Task: estimate the GGA-PBEsol result for AuCs5I4 (I4/mmm).
Answer: formation energy per atom -1.38 eV/atom

Task: estimate the GGA-PBEsol result for AlAu4Mg3 (P4/mmm).
Answer: B_0 102 GPa

Q: What does LDA give for GaBr2I (P6_3/mmc) (under biaxial strain of -1.5% in the (11-20) plane, other dimensions fixed) (remark: doubtful: it relaxed to a cell whose proportions differ from the given one's by over 8%)?
A: The computed band gap is 0.20 eV.

Q: What does r²SCAN give for barium fluorogermanate (Fm-3m)?
A: The formation energy per atom is -3.29 eV/atom.

Q: What does r²SCAN+SOC give for Al3MoTi2 (Cmmm)?
A: The density of electronic states g(E) within roughly 0.2 eV on either side of the Fermi level is 0.666 states/eV per atom.

Task: estimate the PET-OMAD-S (machine-learned potential) result for LiTiIrSn (F-43m).
Answer: volume 15.2 Å3/atom

Task: estimate the HSE06 result for NbSrO3 (P4/mbm) (remark: doubtful: it includes the strain energy of another functional's geometry).
Answer: formation energy per atom -2.88 eV/atom

Task: estimate the GGA-PBEsol result for AuMgLiSe2 (Pccm).
Answer: hole effective mass (harmonic mean over directions) 0.561 mₑ, Voigt–Reuss–Hill shear modulus 11.59 GPa, Hill Young's modulus E_H 30.78 GPa, Poisson's ratio (Voigt–Reuss–Hill average) 0.328 and polycrystalline longitudinal elastic wave velocity v_l 2.764 km s⁻¹

Q: What does r²SCAN give for NiZn3Sr2Si4N2 (C222)?
A: The theoretical density is 4.867 g/cc, the mean nearest-neighbor separation is 2.127 Å, the length of lattice vector a is 5.652 Å, the b-axis lattice constant is 12.26 Å, the lattice constant c is 5.617 Å and the average distance from Ni to its 4 nearest neighbors is 2.293 Å.

Task: estimate the GGA-PBEsol result for In4GeS3 (I4/mmm) (under uniaxial strain of +1% in the [100] direction).
Answer: lowest ω_opt(Γ) (< 0 if imaginary) 44.66 cm⁻¹

Task: estimate the optB86b-vdW result for Bi3SbSe3Te3 (R3m).
Answer: computed band gap 0.33 eV

Q: What does r²SCAN give for BaLi2GeSe2S2 (Fmm2)?
A: The formation energy per atom is -1.40 eV/atom.

Task: estimate the PBEsol+DMFT result for Ti2HfScN4 (P2/m).
Answer: maximum long-time d-shell magnetic moment in the paramagnetic phase 0.105 μB, maximum instantaneous local moment of a d shell 1.427 μB and mass enhancement factor 1.162

Q: What does HSE06 give for Al2In6Sb5As3 (Cm)?
A: The computed smallest direct gap is 0.525 eV and the hole effective mass (harmonic mean over directions) is 0.097 mₑ.

Q: What does PBEsol+DMFT give for PtTiSi (F-43m) (at p = 8 GPa)?
A: The maximum long-time d-shell magnetic moment in the paramagnetic phase is 0.000 μB and the maximum instantaneous local moment of a d shell is 1.575 μB.

Task: estimate the Stillinger-Weber (force field) result for Zn2SSe (P-4m2).
Answer: relative energy vs. the P3m1 polymorph -1.91 meV/atom

Q: What does GGA-PBEsol give for SnBaTeO6 (P-6c2)?
A: The B_0 is 90 GPa.

Task: estimate the DSH result for glaserite-type V2YK3O8.
Answer: computed band gap 7.32 eV

Q: What does LDA give for trilithium niobate (I4/mmm) (-0.75% equibiaxial strain in (110))?
A: The energy difference ΔE with respect to the unstrained lattice is 1.077 meV/atom and the average of the two in-plane principal stresses (tension taken as positive) is -2.029 GPa.

Task: estimate the r²SCAN result for InAl2Bi3 (Imm2) (remark: metallic, and in good metals electrons carry most of the heat; the lattice part leaves out scattering by electrons, so may be too high).
Answer: lowest ω_opt(Γ) (< 0 if imaginary) 34.37 cm⁻¹, lattice thermal conductivity at 300 K, averaged over x, y and z 9.608 W/(m·K) and isotopically pure lattice thermal conductivity κ_pure at 300 K, averaged over x, y and z 9.612 W/(m·K)

Q: What does MACE-MPA-0 (machine-learned potential) give for AuAgCs3Cl2Br3 (I4mm)?
A: The formation energy per atom is -1.28 eV/atom.

Task: estimate the GGA-PBEsol result for Pb4Ge3Sn (P3m1) (remark: without LO-TO splitting).
Answer: top zone-centre optical mode 204 cm⁻¹

Task: estimate the HSE12 result for Zr2In2Ag2Te5Se (Pm).
Answer: computed band gap 0.46 eV

Q: What does SOGGA give for CoNbP (P-62m)?
A: The formation energy per atom is -0.99 eV/atom.

Q: What does PBEsol+U give for HgMg3O4 (P3m1)?
A: The computed smallest direct gap is 0.219 eV.

Task: estimate the GGA-PBEsol result for hafnium(IV) silicate (I4_1/amd) (+2% equibiaxial strain in (100)).
Answer: energy difference ΔE with respect to the unstrained lattice 13.95 meV/atom and average of the two in-plane principal stresses (tension taken as positive) 9.965 GPa

Task: estimate the SevenNet-0 (machine-learned potential) result for Li3SeO4F (P-43m).
Answer: formation energy per atom -1.68 eV/atom

Q: What does vdW-DF-C09 give for Li2TlAlSe4 (I-4) (-2% biaxial strain in the (001) plane)?
A: The computed smallest direct gap is 1.361 eV.

Task: estimate the LDA result for ZnBaSi3 (I-4m2).
Answer: formation energy per atom -0.26 eV/atom

Q: What does r²SCAN give for Al9Ni2Sr (P6/mmm)?
A: The density of electronic states g(E) within roughly 0.4 eV on either side of the Fermi level is 0.335 states/eV per atom.

Q: What does GGA-PBEsol give for Al2InNAs2 (I-4m2) (remark: without LO-TO splitting)?
A: The top zone-centre optical mode is 434 cm⁻¹.

Q: What does r²SCAN give for Ag2CuZr (I4/mmm)?
A: The lowest ω_opt(Γ) (< 0 if imaginary) is 113.0 cm⁻¹.